Simulation summary

| Formula | Symmetry | System | Theory | Remark | Result |
|---|---|---|---|---|---|
| LaCoGa5 | P4/mmm, No. 123 | - | DFT (r2SCAN) | - | density of electronic states g(E) within roughly 0.2 eV on either side of the Fermi level 0.323 states/eV per atom |
| C2ClNO | P-1, No. 2 | under 1 GPa pressure | rev-vdW-DF2 | - | calculated direct gap E_g,dir 2.989 eV |
| ZrSn3SSe7 | P3m1, No. 156 | - | rVV10 | doubtful: the gap is so narrow that the bands may be inverted | hole effective mass (harmonic mean over directions) 0.538 m_e |
| TiTa2VS8 | P2/m, No. 10 | at the lattice parameters of HfTa2VS8 | r2SCAN+rVV10 | - | total magnetic moment per atom 0.17 μB/atom |
| Rb2CuAuC4 | P4/mmm, No. 123 | - | BEEF-vdW | - | c33 291.5 GPa; c44 1.53 GPa; ν_H 0.292 |
| Ti5Fe4Ir | P4/mmm, No. 123 | - | DFT-PBEsol | - | calculated electronic band gap 0.00 eV |
| Co5Ga4Al | P4/mmm | +1.5% uniaxial strain along [110] | DFT (r2SCAN) | - | volume 11.5 Å³/atom |
| Ni4In2Sn | R-3m, No. 166 | - | DFT (r2SCAN) | - | density of electronic states g(E) within roughly 0.2 eV on either side of the Fermi level 0.769 states/eV per atom |